{"compound": "TaAlO4", "space_group": "Pbcn", "system": "neutral aluminum vacancy defect (VAl), pure-element reservoirs, 48-atom supercell", "method": "MACE-MPA-0+D3(BJ) (machine-learned potential)", "formation energy [eV]": 12.21}
{"compound": "VTaSe4", "space_group": "P-6m2", "system": "neutral V vacancy, 24-atom cell, from the pure elements", "method": "PBE", "remark": "doubtful: it includes the strain energy of another functional's geometry", "formation energy [eV]": 3.74}
{"compound": "β-NaS", "system": "neutral sodium vacancy defect (VNa) (site 2 of 2), Na-rich case, periodic cell with 32 atoms", "method": "PBEsol", "formation energy [eV]": 2.32}
{"compound": "KPb2", "space_group": "Fd-3m", "system": "neutral Pb vacancy, 24-atom cell, K-rich", "method": "PBEsol", "formation energy [eV]": 0.54}